{"compound": "Ti3In", "space_group": "I4/mmm", "method": "r²SCAN", "E_form [eV/atom]": -0.2}
{"compound": "Ta3Re3Si2B", "space_group": "P-62m", "method": "r²SCAN", "E_form [eV/atom]": -0.6}
{"compound": "NbW9", "space_group": "P-1", "method": "r²SCAN", "E_form [eV/atom]": 0.0}